Simulation summary

With HSE06 on r2SCAN geometries, we obtain for an O atom (bonded to 2 In, 1 Ga and 1 Zn; 2.98 Å from the defect) at an O vacancy holding two H (charge 0; as two H on metals; the missing O was bonded to 1 In and 2 Ga; nearest metals Ga at 1.6 Å, In at 2.2 Å, Ga at 2.5 Å, Zn at 2.9 Å and Ga at 3.6 Å) in a-InGaZnO4 (low density, 5.53 g/cc) (remark: such values missed their lab check; a learned potential made the glass) a C_Q(¹⁷O) of 3.34 MHz.
With ωB97M-V//r2SCAN+rVV10, we obtain for MoO2Cl2 adsorbed on a full inhibitor layer of methanesulfonic acid (bound by MeSO3H + NH2* → CH3SO3* + NH3; 3.4 per nm²), less one molecule per cell, on a-Si3N4 with 4.3 NH2/nm² and 4.3 NH/nm² (cell footprint 1.16 nm²) (remark: not checked against measurements; one patch of a glass that a learned potential made; the slab has a lower form) a non-dissociative adsorption energy (negative if bound) of -1.05 eV.
Calculations on gaseous Hf(MeCp)⁺ (singlet, cation of: (methylcyclopentadienyl)hafnium) with ωB97X-D3(BJ) (remark: a ground state's spin is unsure) yield a length of the shortest bond between central Hf and ligand C of 2.394 Å and a longest Hf–C distance from the central atom to a ligand of 2.451 Å.
With r2SCAN on r2SCAN+rVV10 geometries, we obtain for the reaction Si-O + H2 → Si-H + H-O of one molecule with one Si-O bond in low-k organosilicate glass (SiCOH) with a 1:3 CH3:Si ratio (Si30C10O55H30 supercell) (single reaction site picked for a low TS: breaking bond 1.63 Å, first shell of attacked Si 4 O, first shell of leaving O 2 Si, angle at leaving atom 126°) (remark: the same calculation in r2SCAN+rVV10 missed its lab check on reaction energies; the glass is a bond-switching model) a product-state energy with the free molecule plus empty glass as the zero of energy (negative = more stable) of 1.05 eV.
With transition-state theory on optB88-vdW//r2SCAN+rVV10 (no better than guessing on published processes), we obtain for the initial uptake of (cyclopentadienyl)tris(dimethylamido)hafnium after the inhibitor methanesulfonic acid (100 Pa; a layer with a one-molecule gap in each cell wherever it stays) on pristine Cu(111) compared to a-HfO2 with a surface OH density of 6.7 per nm² (precursor partial pressure 10 Pa) (remark: r2SCAN+rVV10 missed its lab check on sticking probabilities; first steps on ideal surfaces, not a film's selectivity; one patch of a glass that a learned potential made; this approach missed its lab check on selectivity; uptake on Cu(111) is rough; uptake on HfO2 may be too low) a log10 of the uptake rate ratio of Cu(111) to HfO2 at 150 °C of 15.8 and a log10 of the uptake rate ratio of Cu(111) to HfO2 at 250 °C of 13.7.
Calculations on one Au atom on a perfect, vacancy-free 1T-HfSe2 ML sheet (freestanding) with rev-vdW-DF2 on r2SCAN+rVV10 geometries (remark: not checked against measurements) yield an energy barrier for passing through the monolayer from the landing site of 1.53 eV and a through-plane migration barrier across the sheet from the deepest site of 1.53 eV.
With PBEsol on HSE06 geometries, we obtain for Co on Ga's site in wurtzite GaN (space group P63mc) (charge -1, spin 3/2, about C3v symmetry) a summed spin population Σρ(Co) of 2.41 electrons, a summed spin population Σρ(Ga) of 0.09 electrons and a summed spin population Σρ(N) of 0.50 electrons.
With r2SCAN+rVV10//PBE0-D3(BJ), we obtain for the gas-phase reaction BH2N(C(CH3)(NCH(CH3)2))(CH(CH3)2) → CH3CH(CH3)NC(CH3)NC(CH3)CH3 + BH3 (remark: the same calculation in ωB97M-V missed its lab check on main-group barriers; the saddle lies below the separated products) an activation enthalpy of an individual reaction step at 298 K of 103.1 kJ/mol.
With binary-encounter-Bethe (BEB) theory on Hartree-Fock orbitals with an ωB97M-V threshold, we obtain for gaseous Ru(EtCp) (name: (ethylcyclopentadienyl)ruthenium) (remark: not checked against measurements; Hartree-Fock's electronic state may differ from DFT's) a k_ion (Maxwellian electrons, kBT = 2 eV) of 2e-15 m³/s, a k_ion (Maxwellian electrons, kBT = 3 eV) of 9.5e-15 m³/s, a k_ion (Maxwellian electrons, kBT = 5 eV) of 4.3e-14 m³/s and a k_ion (Maxwellian electrons, kBT = 10 eV) of 1.8e-13 m³/s.
With rev-vdW-DF2//r2SCAN+rVV10, we obtain for the reaction SiH2Cl* → SiH2* + Cl* (decomposition of an adsorbed fragment; the group's Cl moves to a surface Si atom that is three or more bonds from its site, and its Si atom bonds to a surface Si atom that is two bonds from its site) at the two atoms of one dimer (Si-SiH2Cl and Si-Cl) on otherwise clean Si(001) surface in its 2×1 reconstruction under +1.5% in-plane strain (cell cross-section 2.44 nm² parallel to the surface) (remark: r2SCAN+rVV10 missed its lab check on barriers; a bare dimer is flat rather than buckled in some state; on this stretched face a flat dimer may be lower; the path was followed in a higher electronic state) an E_act, measured from the start of the reaction coordinate of 0.75 eV, a backward reaction barrier of 1.09 eV and an Ea,overall (largest energy increase from any state to a later one) of 0.75 eV.
Calculations on Ga-site-doped GaAs (F-43m) with 6.9×10²⁰ Sn atoms per cm³ (3.12% of that sublattice) (periodic charge-neutral doping, pristine r2SCAN lattice constants, SOC not included) with HSE06 on r2SCAN geometries (remark: not checked against measurements) yield a shift of the valence band maximum on doping, referenced to the host atomic cores of -0.045 eV, a VBM spectral weight of 100 %, a Sn contribution to the valence band maximum of 0.8 %, a CBM shift upon doping, with host-core alignment of -0.098 eV, an unfolded spectral weight of the conduction band minimum of 92 % and a Sn character of the CBM of 4.8 %.
Calculations on GaPd2La (space group Pnma) (r²SCAN geometry, cell setting with c < b < a) with r2SCAN yield an areal ballistic conductance for transport normal to the (001) plane of 0.283 ×10¹⁵ S/m², an areal ballistic conductance for transport normal to the (100) plane of 0.273 ×10¹⁵ S/m², an areal ballistic conductance for transport normal to the (010) plane of 0.350 ×10¹⁵ S/m², an areal ballistic conductance for transport normal to the (110) plane of 0.323 ×10¹⁵ S/m², an areal ballistic conductance for transport normal to the (101) plane of 0.285 ×10¹⁵ S/m² and an areal ballistic conductance for transport normal to the (011) plane of 0.318 ×10¹⁵ S/m².
With r2SCAN+rVV10, we obtain for layered hexagonal GaN alloyed with Li and Zr (4.17% and 8.33% of the cation sublattice, respectively), flat layers imposed (σ = 0, single SQS configuration, Ga42Zr4Li2N48) an average volume per cation of 22.70 Å^3 and a c/a axial ratio of 1.399.
With PBEsol ΔSCF on HSE06 geometries, we obtain for a Si atom (bonded to 4 O at 1.53 to 1.69 Å; 1.5 Å from the defect's centre; 8.0 Å into the amorphous SiO2 from the interface) at an O dangling bond (backed by one Si) (charge -1; 7.5 Å into the amorphous SiO2 from the interface) in a stack of SiO2 on Si(001) (model 4) (remark: atoms' shifts narrowly missed their lab check; one small model of the interface; the frozen core made Si's shifts 12% too large in test molecules) a Si 2p core-level shift (CLS) referenced to the same atom in the defect-free cell of -2.72 eV, an initial-state term of ΔEB(Si 2p) relative to the same atom in the defect-free model of -2.63 eV and a final-state contribution to the Si 2p core-level shift relative to the same atom without the defect of -0.09 eV.
With r2SCAN+rVV10, we obtain for SiMe3Cl adsorbed on bare α-quartz SiO2(0001), closed by siloxane bridges (coverage 0.70 per nm², intact) a deformation energy of the surface of 0.01 eV, an adsorbate deformation energy of 0.01 eV, a ΔE_int of the deformed adsorbate and slab of -0.36 eV and a change in nonlocal dispersion energy on adsorption of -0.24 eV.
With r2SCAN with semicore states, we obtain for an O atom (bonded to 1 In and 3 Zn at 1.91 to 2.23 Å) in indium zinc oxide (amorphous, 1 In per 1 Zn) (quenched sample no. 4, free of defects) (remark: such values missed their lab check; a learned potential made the glass) a C_Q(¹⁷O) of 2.96 MHz.
With r2SCAN, we obtain for R3m-phase InGaZnO4 doped on the Zn site at Nb/(Nb + Zn) = 11.1 at.% (1.4×10²¹ Nb atoms/cm³) (crystalline, separate Ga and Zn layers, periodic dopants (q = 0), undoped r2SCAN cell, w/o SOC) (remark: not checked against measurements) a mean energy of the lowest majority-spin Nb d level in the conduction band (above the valence band edge) of 3.26 eV, a bottom of the lowest majority-spin Nb d level in the conduction band (above the valence band edge) of 3.18 eV, a top of the lowest majority-spin Nb d level in the conduction band (above the valence band edge) of 3.42 eV, an occupancy f of the lowest Nb-d level in the CB (majority spin) of 91 % and a share on Nb of the lowest majority-spin Nb d level in the conduction band of 76 %.
Calculations on the gas-phase reaction MoCp2 + HOSiH2OSiH2OH → MoH(OSiH2OSiH2OH)Cp2 (second reactant: a molecular model of a pair of neighbouring silanols; surface modeled: silica) with PW6B95-D3(BJ)//ωB97X-D3(BJ) (remark: not checked against measurements; a proton relay through the neighboring OH wasn't searched, and can be far lower) yield a ΔH‡ (298 K, triplet path, vs. separated reactants) of 61.0 kJ/mol.
With ωB97X-D3(BJ), we obtain for the gas-phase reaction Al(CH3CH(CH3)O)(CH3)2 + HOSiH2OSiH2OH → Al(OSiH2OSiH2OH)(CH3CH(CH3)O)(CH3) + CH4 (second reactant: a molecular model of a pair of neighbouring silanols; surface modeled: silica) a reacting Al-C bond length in reactant 1 of 1.95 Å, an Al–C Mayer bond order in the first reactant (reacting bond) of 1.08, a q(Al) (Hirshfeld, reactant 1) of 0.61 e, an internuclear distance of the reacting H–O bond in the second reactant of 0.97 Å and a MBO(H–O) for the reacting bond in the second reactant of 0.93.
Calculations on the elementary step CH3CHCH* + * → CH3CCH* + H* on Mo3Si(110) with Si termination with harmonic transition-state theory on r2SCAN+rVV10//rev-vdW-DF2 (remark: the same calculation in rev-vdW-DF2 missed its lab check on barriers) yield a log10 of the forward rate coefficient in s⁻¹ at 200 °C of 6.0, a log10 of the forward rate coefficient in s⁻¹ at 300 °C of 7.2, a log10 of the forward rate coefficient in s⁻¹ at 400 °C of 8.1 and a log10(k_rev/s⁻¹) at 300 °C, per site at unit coverages of 9.1.
Calculations on the reactant complex of the gas-phase oxidative addition Rh(acac)(CO) + CH3OH → RhH(CH3O)(acac)(CO) (singlet; acac: acetylacetonate) with r2SCAN-D4//ωB97X-D3(BJ) (remark: not checked against measurements) yield a 298 K enthalpy referenced to the isolated reactants of -116.4 kJ/mol.
Calculations on gaseous Co(CO)2(NO)(N2) (name: dicarbonyl(dinitrogen)(nitrosyl)cobalt) with PBE0-D3(BJ)//ωB97X-D3(BJ) yield a vertical IP of 8.07 eV.
Calculations on a vacancy on N's site in w-AlN (+3 charge state, excluding phonon scattering by free carriers, isotropic average) with r2SCAN + T-matrix and Boltzmann transport (remark: this method missed its lab check on dopants that give free carriers; the defect's scattering is probably a little low; a lower structure may have been missed; this charge state may not be the stable one) yield a defect density required to reduce the lattice thermal conductivity by 10% at 300 K of 4.2e+18 cm^-3 and a defect density required to reduce the lattice thermal conductivity by 50% at 300 K of 6e+19 cm^-3.
Calculations on the aqueous GaCl2(H2O)-SbH2 + HF reaction (Ga–Sb cleavage, GaSb cluster model) (3 additional explicit water molecules, 1 M etchant, pathway in which the metal first binds the incoming group) with ωB97M-V/SMD//B3LYP-D4 (remark: this method missed its lab check; the metal has fewer neighbors than in many solids, so may react far more easily than its film; the metal may hold too few waters; ωB97M-V's barriers on metals are below measured ones) yield a gas-phase electronic term ΔE‡_gas of the Gibbs energy of activation at 25 °C of 9.8 kJ/mol, a contribution of implicit solvation to the free energy of activation at 25 °C of 18.7 kJ/mol, a ΔZPVE term in ΔG‡ (25 °C) of -3.4 kJ/mol, a thermal enthalpy contribution to the Gibbs free energy of activation at 25 °C of 0.2 kJ/mol and an entropic component of the activation free energy (−TΔS, 25 °C) of 52.9 kJ/mol.